DFT results

formula  space group  system  theory  remark  result
LaCoPdP2  Cmme  In substituting for Pd, 1 in 6  HSE  -  electronic DOS in a window of about ±0.4 eV centered on the Fermi energy 0.272 states/eV per atom
ZrNiSi2 (zirconium nickel silicide)  Cmcm, no. 63  Cu_Ni, site fraction 1/8  HISS  -  electronic DOS in a window of about ±0.4 eV centered on the Fermi energy 0.198 states/eV per atom
Nb4W5Mo  P4/mmm  Ta substituting for Nb (site 1 of 2), 25% Ta  HSE  -  electronic DOS in a window of about ±0.4 eV centered on the Fermi energy 0.487 states/eV per atom
WHfTe3S  Cm  -  r2SCAN+rVV10  -  electronic DOS in a window of about ±0.4 eV centered on the Fermi energy 0.549 states/eV per atom; modulus of rigidity (Hill average) 18.96 GPa; Young's modulus E in the Hill approximation 47.54 GPa; isotropic Poisson ratio (VRH) 0.254
intermetallic MgAu6  P4/mmm, no. 123  Ag_Au (8-fold site), site fraction 1/24  SCAN+rVV10  -  electronic DOS in a window of about ±0.4 eV centered on the Fermi energy 0.267 states/eV per atom
L10 NiPt  P4/mmm, no. 123  Ag_Ni, site fraction 1/16  SOGGA  -  electronic DOS in a window of about ±0.4 eV centered on the Fermi energy 1.498 states/eV per atom; spin polarization near EF -36.04 %; total spin magnetic moment of the cell 16.18 μB; largest on-site spin moment 0.768 μB
Ti4C3O  Cmmm, no. 65  -  HSE  -  electronic DOS in a window of about ±0.4 eV centered on the Fermi energy 0.245 states/eV per atom
intermetallic LaYSc6  P-6m2, no. 187  Zr_Sc (site 2 of 2), with 16.7% zirconium  HSE  -  electronic DOS in a window of about ±0.4 eV centered on the Fermi energy 1.230 states/eV per atom
intermetallic Mg3Al13  Amm2, no. 38  -  HSE  doubtful: the k-mesh, or the interpolation on it, may be too coarse  electronic DOS in a window of about ±0.4 eV centered on the Fermi energy 0.287 states/eV per atom
SrMnSi (strontium manganese silicide)  P4/nmm, no. 129  -  r²SCAN  -  electronic DOS in a window of about ±0.4 eV centered on the Fermi energy 0.628 states/eV per atom; spin polarization near EF -17.25 %; elastic stiffness c11 6.84 GPa; elastic stiffness c12 -67.54 GPa; elastic stiffness c13 20.13 GPa; elastic stiffness c33 39.25 GPa
Pd4Pt4Si  Cm  -  r²SCAN  -  electronic DOS in a window of about ±0.4 eV centered on the Fermi energy 0.916 states/eV per atom
intermetallic Pt5Sn2  P4/mmm, no. 123  Bi_Sn (12-fold site), with 25% bismuth  LDA  -  electronic DOS in a window of about ±0.4 eV centered on the Fermi energy 0.381 states/eV per atom
ZrTaAlC (zirconium tantalum aluminum carbide)  P63mc, no. 186  -  WC  -  electronic DOS in a window of about ±0.4 eV centered on the Fermi energy 0.330 states/eV per atom
Sc3Ag4Ge2 (scandium silver germanide)  P31m, no. 157  neutral V_Ag (12-fold site), cell size N_atoms = 27  HSE  -  electronic DOS in a window of about ±0.4 eV centered on the Fermi energy 0.400 states/eV per atom
intermetallic URuGa  P31m, no. 157  neutral V_Ru (next to 3 Ga and 6 U), cell size N_atoms = 27  GGA-PBEsol  -  electronic DOS in a window of about ±0.4 eV centered on the Fermi energy 1.544 states/eV per atom; spin polarization near EF 1.61 %; largest on-site spin moment 0.137 μB
intermetallic Sr3In8Sn3  C2/m, no. 12  neutral V_In (5-fold site), cell size N_atoms = 28  GGA-PBEsol  -  electronic DOS in a window of about ±0.4 eV centered on the Fermi energy 0.433 states/eV per atom